First-principles data

At the rev-vdW-DF2 level, RuF5 adsorbed on Ru(0001) precovered with 23.6 B per nm² (1.02 nm² cell) (remark: the surface itself rearranges; the layer rearranges into a higher form than its reference, and a lower one may exist; an adsorbed state may be short-lived; it may split as it lands; the layer has a lower arrangement that the search missed; the search may have missed a lower arrangement of the layer) shows a Bader charge on the adsorbate (net) of -2.49 e, an adsorption-induced work function change of 0.94 eV and a highest adsorbate normal-mode frequency (harmonic approximation) of 610 1/cm.